{"compound": "amorphous InGaZnO_x (In/Ga/Zn molar ratio 1/1/4)", "system": "In atom (neighbours O at 2.15, 2.19, 2.19, 2.24 and 2.38 Å; H at 1.85 Å; nearest metal Ga at 3.10 Å; 1.85 Å from the defect) at an O vacancy holding one H (charge -1; as H on metal; the missing O was bonded to 1 In and 2 Zn; nearest metals Zn at 1.6 Å, Zn at 1.8 Å, In at 1.8 Å, Zn at 2.8 Å and In at 2.9 Å)", "method": "r2SCAN meta-GGA", "remark": "not checked against measurements; a learned potential made the glass; metals trap two of the electrons, and in HSE06 such forms are almost never as stable as charge +1; without the cell's charged background, about 0.2 eV higher per unit of positive charge; with the core hole its sign may differ", "In 1s XPS binding energy shift (initial-state approximation) referenced to the mean of all In sites in the defect-free film [eV]": 0.09, "initial-state In 1s core-level shift (CLS) from the same atom's binding energy in the pristine structure [eV]": -0.11}
{"compound": "chlorinated rutile TiO2(110), with 2.6 terminal Cl and 2.6 bridging Cl per nm²", "system": "surface Ti atom (bonded to 5 O, and to F of the adsorbate; 2.2 Å below the adsorbate-free surface's top heavy atom) beside reacted F2 (split into 2 × F (on Ti)), coverage 0.87 × 10¹⁴ cm⁻²", "method": "HSE06 ΔSCF on r²SCAN+rVV10 geometries", "remark": "its lab check passed, but had no case like this; its calibration, in a metal, may not carry over; other products may be lower; less sure, as electrons probably drifted into a level that the hole pulls down; less sure for a transition metal in a compound", "EB(Ti 2p3/2) (adsorbate-free surface E_vac = 0, calibrated to one experimental line) [eV]": 465.17}
{"compound": "adatom-reconstructed clean Ge(111)-2×2", "system": "reaction GeH3SiH3(g) → GeH2SiH3* + H* (dissociative adsorption; GeH2SiH3 goes to the Ge rest atom and H to the Ge adatom) at an adatom and the nearest rest atom (bare Ge and bare Ge), surface supercell of 1.66 nm²", "method": "r²SCAN+rVV10", "ZPE correction to the activation barrier, relative to the adsorbed state [eV]": -0.06, "zero-point vibrational energy (ZPVE) correction to the TS energy, relative to the separated reactants [eV]": -0.06, "zero-point energy correction to the adsorption energy before reaction [eV]": 0.01, "change in zero-point energy from the separated reactants to the product [eV]": 0.01}
{"compound": "the gas-phase ligand exchange BCl2CH2CH3 + Zn(C2H5)2 → BCl(CH2CH3)2 + Zn(C2H5)Cl", "method": "ωB97X-D3(BJ)", "B–Cl interatomic distance for the bond that reacts in the first reactant [Å]": 1.75, "BO_Mayer(B–Cl) of the reacting bond in reactant 1": 1.31, "net charge on the B atom in reactant 1 by Hirshfeld partitioning [e]": 0.18, "length of the reacting Zn–C bond in the second reactant [Å]": 1.96, "Zn–C Mayer bond order in the second reactant (reacting bond)": 0.97, "Hirshfeld charge on Zn in the second reactant [e]": 0.48}
{"compound": "gaseous Htfac", "system": "name: trifluoroacetylacetone (enol)", "method": "G0W0@ωB97X-D3(BJ)//ωB97X-D3(BJ)", "IE of occupied level 1, numbered from the top with degenerate levels merged [eV]": 10.1, "IE of occupied level 2, numbered from the top with degenerate levels merged [eV]": 10.7, "IE of occupied level 3, numbered from the top with degenerate levels merged [eV]": 13.4, "IE of occupied level 4, numbered from the top with degenerate levels merged [eV]": 13.9, "IE of occupied level 5, numbered from the top with degenerate levels merged [eV]": 14.4, "IE of occupied level 6, numbered from the top with degenerate levels merged [eV]": 14.8}
{"compound": "amorphous Hf2Si2O5N2 network", "system": "reaction Hf-N + HCl → Hf-Cl + H-N of one molecule with one Hf-N bond, at one 2.55 Å bond picked as typical, with the attacked Hf bonded to 3 N and 3 O, and the leaving N to 2 Si and 2 Hf at angles of 94°, 97° and 132° to the bond", "method": "r²SCAN+rVV10", "remark": "this method missed its lab check on reaction energies; a learned potential made the glass; other bonds change too; the search is unsure in glasses with a metal; the molecule falls apart with no barrier; the attacked bond doesn't fully break; includes a lasting rearrangement of the glass", "net reaction energy E_rxn (reference: molecule in vacuum and empty glass matrix, negative values favorable) [eV]": -0.09}
{"compound": "a free-standing (001) film of 6 cation layers cut from monoclinic (P21/c) ZrO2", "system": "2×1 cell, bare, doped with 2 Y for Zr and 1 O vacancy per 54 Å² cell, dopants in the second cation layer", "method": "PBEsol on r²SCAN+rVV10 geometries", "remark": "the same calculation in r2SCAN+rVV10 missed its lab check; includes a lasting rearrangement of the host; the doped film is only metastable with the dopants in the middle", "segregation energy relative to the middle of the film (negative = favorable) [eV per Y]": -0.514}
{"compound": "gaseous ZrFCl", "system": "name: chlorofluorozirconium", "method": "binary-encounter-Bethe (BEB) theory on Hartree-Fock orbitals with an ωB97M-V threshold", "remark": "not checked against measurements; its ionization threshold is unsure", "rate coefficient for ionization by electron impact (Maxwell–Boltzmann distribution, k_BT_e = 2 eV) [m³/s]": 7.8e-16, "rate coefficient for ionization by electron impact (Maxwell–Boltzmann distribution, k_BT_e = 3 eV) [m³/s]": 4e-15, "rate coefficient for ionization by electron impact (Maxwell–Boltzmann distribution, k_BT_e = 5 eV) [m³/s]": 1.9e-14}
{"compound": "wurtzite GaN", "system": "tin replacing gallium next to a gallium vacancy defect, charge 0, spin 1, about Cs symmetry, nucleus: N with 3 Ga at 1.87 to 1.88 Å, 3.51 Å from the atom with the most spin", "method": "HSE06 hybrid DFT", "smallest-magnitude principal value of the ¹⁴N hyperfine tensor [MHz]": 2.11, "intermediate-magnitude principal value of the ¹⁴N hyperfine tensor [MHz]": 2.33, "largest-magnitude principal value of the ¹⁴N hyperfine tensor [MHz]": 5.95, "core-polarization correction to the ¹⁴N Fermi-contact hyperfine coupling [MHz]": -1.27}
{"compound": "amorphous form of Ga2O3", "system": "O atom (bonded to 3 Ga; 3.97 Å from the defect) (the higher in coupling of 2 such) at interstitial H (charge -1; as a hydroxyl; nearest metals Ga at 2.4 Å, Ga at 2.6 Å, Ga at 2.6 Å, Ga at 2.7 Å and Ga at 2.8 Å)", "method": "r2SCAN meta-GGA", "remark": "such values missed their lab check; a learned potential made the glass; metals trap two of the electrons; includes a lasting rearrangement of the glass", "¹⁷O quadrupolar coupling constant C_Q [MHz]": 4.99, "EFG asymmetry parameter η": 0.66}
{"compound": "interstitial Ag impurity in carbon-doped silicon oxide (SiCOH) with 2 CH3 per 3 Si", "system": "charge q = +1, EF − E_VBM = Eg/2, mean of the per-cell minimum-energy sites", "method": "HSE06 on r²SCAN geometries", "remark": "not checked against measurements; the glass is a bond-switching model", "solution energy referenced to the isolated Ag atom [eV]": -0.64}
{"compound": "aqueous cleavage of the Si-B bond of SiH2(OH)-BH3⁻ (a cluster model of boron-doped silicon) by water (helped by NH3)", "system": "3 additional explicit water molecules, 1 M etchant, direct pathway without adduct formation", "method": "r²SCAN-D4/SMD//B3LYP-D4", "remark": "this method missed its lab check", "ΔG(separated reactants → reactant complex) at 25 °C [kJ/mol]": 18.0, "Gibbs energy of the first transition state relative to the separated reactants, 2 H transfers, 25 °C [kJ/mol]": 120.3, "ΔG(INT) vs. separated reactants (bond intact, 25 °C) [kJ/mol]": 43.5, "Gibbs energy of the second transition state relative to the separated reactants (Si-O forms, Si-B breaks and 2 H transfers, 25 °C) [kJ/mol]": 54.1, "ΔG(separated reactants → product complex) at 25 °C [kJ/mol]": -80.2}
{"compound": "clean Ru(0001) single-crystal surface", "system": "ordered monolayer of the phosphonic acid C7H9O3P (R-PO(OH)2 → RPO3H* + ½ H2, R = benzyl), molecules packed at 3.17 per nm², 1 to a cell", "method": "rev-vdW-DF2", "remark": "this kind of calculation missed its lab check", "film thickness from the topmost atom of the uncoated substrate to the topmost atom of the monolayer, ignoring hydrogen [Å]": 6.8}
{"compound": "reaction Si2Cl6* → 2 SiCl3* on Si-terminated PtSi(011) (axes b < a < c) precovered with 3.8 CH3 per nm²", "system": "A = 1.58 nm²", "method": "harmonic transition-state theory on optB88-vdW//rev-vdW-DF2", "remark": "the same calculation in rev-vdW-DF2 missed its lab check on clean surfaces' barriers; the path may rise further; only an estimate, as no saddle converged; may be too fast, as any rise to the separated fragments isn't counted; further bonds break past the saddle", "log10 of the rate constant of the forward reaction in s⁻¹ at 200 °C": 6.5, "log10 of the rate constant of the forward reaction in s⁻¹ at 300 °C": 7.4, "log10 of the rate constant of the forward reaction in s⁻¹ at 400 °C": 8.1, "log10 of the reactive uptake coefficient at 300 °C, excluding site blocking by the layer": -2.9}
{"compound": "decomposition of surface-bound HCOOH to surface-bound HCOO and H on Mo(110) with 2.7 coadsorbed N(CH3)2 per nm²", "system": "A = 1.12 nm²", "method": "harmonic transition-state theory on RPBE//rev-vdW-DF2", "remark": "any barrier to entering the layer is left out", "log10 of the reactive uptake coefficient at 300 °C, excluding site blocking by the layer": -3.0}
{"compound": "bare GaAs(110)", "system": "Cl atom (bonded to Ti, and to Ga of the surface; one of 2 alike) of intact adsorbed TiCl4, coverage 0.74 per nm²", "method": "r²SCAN on r²SCAN+rVV10 geometries", "Bader charge on Cl in the ground state [e]": -0.62, "q_Bader(Cl) with the core hole (hole charge included) [e]": 0.01, "adsorbate's uptake of Bader electrons in response to core ionisation (overstates the charge transfer)": 0.31}